| formula | space group | system | theory | remark | result |
|---|---|---|---|---|---|
| pristine (0001) facet of Ru | - | ordered monolayer of the sulfonic acid C10H5F17O3S (R-SO3H → RSO3* + ½ H2, R = 1H,1H,2H,2H-perfluorodecyl), areal density 3.17 nm⁻², 2-molecule supercell | rev-vdW-DF2 | not checked against measurements | reaction energy per molecule relative to the uncoated surface and gas-phase molecules (negative = favorable) -2.47 eV; energy change per unit area on reaction of the gas with the uncoated surface (negative if energy is released) -7.8 eV/nm²; WF of the uncoated surface 5.35 eV |
| W | Pm-3n | vacancy-mediated migration of Au, W-site substitutional–vacancy pair, vacancy also on the W site | RPBE on r²SCAN geometries | not checked against measurements | migration barrier in all three dimensions 3.26 eV; highest transition-state energy among the impurity hops, referenced to the ground-state impurity–vacancy complex 2.08 eV; binding energy of the solute–vacancy pair (positive values mean binding) 0.52 eV |
| polar Pca2₁ phase of ZrO2 with 6.25 cat.% Mg and compensating vacancies on 3.12% of O sites | - | εxx = εyy = +2% referred to the polar phase's (001) plane, this phase's own lowest-energy orientation, one SQS realization, Zr30Mg2O62 | r²SCAN+rVV10 | - | ECN of Mg 5.3; average bond length of Mg 2.099 Å; ECN of Zr 6.4; average bond length of Zr 2.144 Å; ECN of O 3.3; average bond length of O 2.143 Å |
| chlorine-doped 2H-WS2 (P63/mmc) at a doping concentration of 2.3×10²¹ cm⁻³ (6.25% of S sites) | - | bulk layered, fixed cell of the undoped crystal (r2SCAN+rVV10), periodic neutral dopants, 3m site, SOC excluded | r²SCAN on r²SCAN+rVV10 geometries | not checked against measurements; another form is close in energy, and other methods may prefer it | height of the Fermi level above the conduction band bottom for rigid-band doping of the pure crystal to the same free-electron density 0.272 eV; D(EF) for rigid bands of the pure host at matched electron density 1.6e+22 per eV per cm³ |
| amorphous mixed oxide of indium, gallium and zinc in the atomic proportions 2:1:3 | - | O atom (bonded to 4 Zn; 3.55 Å from the defect) at an O vacancy (charge 0; the missing O was bonded to 3 In and 1 Zn; nearest metals In at 2.2 Å, In at 2.3 Å, Zn at 2.4 Å, Zn at 3.2 Å and Zn at 3.2 Å) | r²SCAN | such values missed their lab check; a learned potential made the glass; it may ionize in a larger cell; includes a lasting rearrangement of the glass | ¹⁷O quadrupole coupling constant (C_Q) 1.80 MHz; asymmetry ηQ of the quadrupole coupling tensor 0.51 |
| gas-phase EI fragmentation pathway NbF5(NH3) + e⁻ → NbF4(NH3) + F⁺ + 2e⁻ | - | - | CCSD(T)//ωB97X-D3(BJ) | not checked against measurements | thermochemical reaction threshold ΔE(0 K) 22.82 eV |
| amorphous InGaZnO4 surface carrying 6.9 × 10¹⁴ OH/cm² | - | band of the Zn-C stretch of CH2 bonded to C and Zn (mixed with the Ga-O stretch of O bonded to Ga, In and Zn; one mode per cell) at the reacting site after the step O-H* + ZnEt2 → O-ZnEt* + C2H6, computational cell 1.2 nm² in area | r²SCAN+rVV10 | one small patch, and a learned potential made the glass; the product may have lower forms | average interatomic distance in the bonds that stretch 1.928 Å |
| elementary step N2H4* → NH2NH* + H* on I-covered Mo(321) with 6.3 preadsorbed I atoms per nm² | - | slab area 1.11 × 10⁻¹⁴ cm² per cell | optB88-vdW//rev-vdW-DF2 | not checked against measurements | reaction energy with each species adsorbed separately -0.67 eV |
| GaP (F-43m) with Te on 3.12% of the P sites (7.7×10²⁰ cm⁻³) | - | periodic array of neutral dopants, at the undoped r2SCAN lattice | r²SCAN | not checked against measurements; rough, as the carriers share unlike valleys | average linear lattice expansion if the cell were free to relax 0.361 %; fractional lattice constant change divided by dopant number density 4.67 Å^3; theoretical strain-induced band-gap shift (dopant lattice strain only) 0.018 eV |
| interstitial H in amorphous In-Ga-Zn oxide (In:Ga:Zn = 3:1:2) | - | 168-atom sample no. 5 | HISS + transition-state theory with r²SCAN prefactors | a learned potential made the glass; the activation energy is too high, to judge by measurements | log10 of the diffusion prefactor in cm²/s (charge +1, 100 to 400 °C) -1.6 |
| amorphous mixed oxide of indium, gallium and zinc in the atomic proportions 10:1:1 | - | O atom (neighbours Ga at 1.87 Å (which has 4 O), Ga at 1.88 Å (4 O), In at 2.07 Å (4 O)), defect-free quenched configuration #6, spectral broadening 1 eV, measured ZnO peak used as the energy calibration standard | r²SCAN with half a core hole | such values missed their lab check; a learned potential made the glass | leading-edge position of the O K-edge XAS at σ_abs = 0.25 Mb 532.25 eV; E_centroid (O K-edge XAS, 528–548 eV) 538.85 eV; location of the 1st of 3 maxima in the O K-edge absorption cross-section 535.8 eV; O K-edge photoabsorption peak location (no. 2 of 3) 538.5 eV; E_peak (O K-edge absorption, peak 3 of 3) 546.4 eV |
| AbbA BccB → AbbA CaaC sliding of GaSe-type In2SSe (S-In-In-Se from the bottom) on GaSe-type In2SSe (Se-In-In-S from the bottom) | - | stacking written from the bottom layer up, anion sites capitalized | r²SCAN+rVV10 | not checked against measurements | line energy of a shear domain wall in the Frenkel-Kontorova model 0.733 eV/nm; EDW (tensile wall, FK model) 1.236 eV/nm; tensile domain-wall width w from the Frenkel-Kontorova (FK) model 5.48 nm |